First-principles data

| Formula | Case | Theory | Remark | Result |
|---|---|---|---|---|
| O vacancy decorated with 2 F near the interface of amorphous SiO2 on amorphous InGaZnO4 (model no. 2) | a-SiO2 side of interface 2, d = 5.7 Å | r²SCAN | one site in one model; not checked against measurements | binding energy (positive if bound) relative to 2 free F atoms (charge 0 before and after) 12.25 eV; binding energy (positive if bound) relative to 2 free F atoms (Fermi level at the VBM of amorphous InGaZnO4) 8.75 eV; binding energy (positive if bound) relative to 2 free F atoms (Fermi level at mid-gap of amorphous InGaZnO4) 10.26 eV; binding energy (positive if bound) relative to 2 free F atoms (Fermi level at the CBM of amorphous InGaZnO4) 11.77 eV |
| V_O + 2 F near the a-Al2O3/a-InGaZnO4 interface | a-InGaZnO4 side of interface 1, d = 1.5 Å | r²SCAN | one site in one model; the carrier is trapped on other atoms nearby; not checked against measurements | binding energy (positive if bound) relative to 2 free F atoms (charge 0 before and after) 10.09 eV |